Computed values

crystal  case  method  remark  result
amorphous HfO2 with 6.7 OH/nm²  reaction OctPO3H2* → OctPO3H2 at a full inhibitor layer of octylphosphonic acid (bound by OctPO3H2 + OH* → PC8H17O3* + H* + H2O; 5.0 per nm²), 1.19 nm² of surface per supercell  transition-state theory on r2SCAN+rVV10  this method missed its lab check on layers' densities and losses; from a constrained structure, not a true saddle; one patch of a glass that a learned potential made; with estimated vibrations  Arrhenius activation energy in the forward direction at 250 °C 0.52 eV; log10 of the forward pre-exponential factor (in s⁻¹) at 250 °C 13.5; log10 of the first-order rate constant of the forward reaction in s⁻¹ at 250 °C 8.5
Ru (10-10), bare  MoCl5 adsorbed, 0.92 nm² of surface per supercell  r2SCAN+rVV10  r2SCAN+rVV10's magnetism here may be an artefact  adsorption energy of the intact molecule, negative when bound -7.35 eV
Co (0001), bare  bis(cyclopentadienyl)dimethylhafnium adsorbed, 0.84 nm² surface unit cell, gas-phase pressure of 10 Pa  transition-state theory on r2SCAN+rVV10  -  log₁₀ of the equilibrium fractional surface coverage of the undissociated molecule at 250 °C, reactions excluded -2.0
wurtzite CoO(0001) with 5.7 bridging OH per nm² (a model of cobalt's native oxide)  reaction [C4H9S]* + MoCl5 → Cl* + [C4H9S]MoCl4 at a full inhibitor layer of butanethiol (bound by BuSH + OH* → C4H9S* + H2O; 5.7 per nm²), 1.40 nm² cell, gas at 10 Pa  transition-state theory on HSE06-D3(BJ)//r2SCAN+rVV10  not checked against measurements; from a constrained structure, not a true saddle; in the adsorbed product the ligand only bridges to the surface; its electronic state is in doubt; other bonds change too; the separated products may be too high; the top may be a constrained point on the way into the layer; with estimated vibrations  common logarithm of the net per-site reaction rate in s⁻¹ at 250 °C, competition from other reactions ignored -20.0; common logarithm of the net per-site reaction rate in s⁻¹ at 400 °C, competition from other reactions ignored -15.7; common logarithm of the net per-site reaction rate in s⁻¹ at 550 °C, competition from other reactions ignored -12.9
hydroxylated rutile SnO2(110), with 4.7 terminal OH and 4.7 bridging OH per nm²  reaction O-H* + MoO2Cl2 → O-MoOCl2(OH)*, 1.29 nm² cell, gas at 10 Pa  transition-state theory on r2SCAN+rVV10  this method missed its lab check on sticking probabilities; a lower path may exist; other bonds change too; sensitive to the slab's thickness; the product can fall back, so it assumes a further step that takes 1 s; the product is barely a minimum; with estimated vibrations  common logarithm of the net per-site reaction rate in s⁻¹ at 150 °C, competition from other reactions ignored -3.2; common logarithm of the net per-site reaction rate in s⁻¹ at 250 °C, competition from other reactions ignored -5.2; common logarithm of the net per-site reaction rate in s⁻¹ at 350 °C, competition from other reactions ignored -6.5; common logarithm of the net per-site reaction rate in s⁻¹ at 450 °C, competition from other reactions ignored -7.4
α-cristobalite SiO2(101) surface with 4.9 OCH3 groups per nm²  reaction OMe* + MoOCl4 → Cl* + MoOCl3(OMe), 1.63 nm² surface unit cell, gas-phase pressure of 10 Pa  transition-state theory on HSE06-D3(BJ)//r2SCAN+rVV10  r2SCAN+rVV10 missed its lab check on sticking probabilities  common logarithm of the net per-site reaction rate in s⁻¹ at 150 °C, competition from other reactions ignored -10.2; common logarithm of the net per-site reaction rate in s⁻¹ at 250 °C, competition from other reactions ignored -8.6; common logarithm of the net per-site reaction rate in s⁻¹ at 350 °C, competition from other reactions ignored -7.4; common logarithm of the net per-site reaction rate in s⁻¹ at 450 °C, competition from other reactions ignored -6.6
Cu (111), bare  reaction Ru(PhEt)(Et-chd) → Ru(PhEt)* + Et-chd* (Ru(PhEt)(Et-chd) = (1-ethyl-1,4-cyclohexadiene)(ethylbenzene)ruthenium) at a full inhibitor layer of pyridine (bound by pyridine → C5H4N* + ½ H2; 4.7 per nm²), 1.48 nm² surface unit cell, gas-phase pressure of 10 Pa  transition-state theory on optB88-vdW//r2SCAN+rVV10  not checked against measurements; a surface atom is drawn up, over an unknown barrier; from a constrained structure, not a true saddle; its electronic state is in doubt; with estimated vibrations  log10[k(250 °C)/s⁻¹] for the adsorbed precursor state reacting -19.3
wurtzite-phase ZnO(0001) hydroxylated to a coverage of 5.6 bridge-bonded OH per nm²  MoO2Cl2 adsorbed on a full inhibitor layer of aniline (bound by aniline + OH* → C6H6N* + H2O; 4.9 per nm²), 1.44 nm² surface unit cell, gas-phase pressure of 10 Pa  transition-state theory on HSE06-D3(BJ)//r2SCAN+rVV10  not checked against measurements; the polar slab has an unscreened field; with estimated vibrations  log₁₀ of the equilibrium fractional surface coverage of the undissociated molecule at 400 °C, reactions excluded -10.1
Mo (110), bare  reaction Mo(CO)6 → Mo(CO)5* + CO* at a full inhibitor layer of acetic acid (bound by AcOH → C2H3O* + O* + ½ H2; 3.9 per nm²), less one molecule per cell,, 1.54 nm² surface unit cell, gas-phase pressure of 10 Pa  transition-state theory on r2SCAN+rVV10  not checked against measurements; from a constrained structure, not a true saddle; no saddle was found; the product can fall back, so it assumes a further step that takes 1 s; with estimated vibrations  common logarithm of the net per-site reaction rate in s⁻¹ at 150 °C, competition from other reactions ignored 4.2; common logarithm of the net per-site reaction rate in s⁻¹ at 250 °C, competition from other reactions ignored 3.4; common logarithm of the net per-site reaction rate in s⁻¹ at 350 °C, competition from other reactions ignored 0.5
pristine (100) surface of TiN  reaction Ru(cymene)(chd) → Ru(chd)* + cymene* (Ru(cymene)(chd) = (1,3-cyclohexadiene)(p-cymene)ruthenium) at a full inhibitor layer of acetylacetone (enol) (bound by Hacac → C5H7O2* + ½ H2; 3.4 per nm²), less one molecule per cell,, 1.78 nm² of surface per supercell  optB88-vdW//r2SCAN+rVV10  not checked against measurements; from a constrained structure, not a true saddle  ΔE‡ relative to the separated reactants 4.37 eV; ΔE_TS, inhibited minus uninhibited surface, each at its best site 4.75 eV
dimerized Si(100)-(2×1) surface saturated with one Cl atom per dimer atom  reaction SnCl4 → SnCl3* + Cl* (opening one of the surface's Si-Si bonds), 1.18 nm² surface unit cell, gas-phase pressure of 10 Pa  transition-state theory on r2SCAN+rVV10  this method missed its lab check on sticking probabilities; an approximate top, which may be no true saddle; its electronic state is in doubt; with estimated vibrations  Arrhenius activation energy for reaction from the adsorbed state (250 °C) 2.03 eV; log10[k(250 °C)/s⁻¹] for the adsorbed precursor state reacting -6.8; log10 of the backward rate constant (s⁻¹) at 250 °C 8.1; lg(r_f / s⁻¹) per site, reverse reaction excluded, T = 250 °C -16.6
W (110), bare  reaction [C8H18O3P]H* + MoCl5 → [C8H18O3P]MoCl4* + HCl at a full inhibitor layer of octylphosphonic acid (bound by OctPO3H2 → PC8H18O3* + ½ H2; 5.4 per nm²), 1.48 nm² surface unit cell, gas-phase pressure of 10 Pa  transition-state theory on rev-vdW-DF2//r2SCAN+rVV10  not checked against measurements; each molecule is taken to wait as the bound ion; from a constrained structure, not a true saddle; the adsorbed precursor is ionized, so this holds only at about one per cell; with estimated vibrations  log10[k(400 °C)/s⁻¹] for the adsorbed precursor state reacting -15.9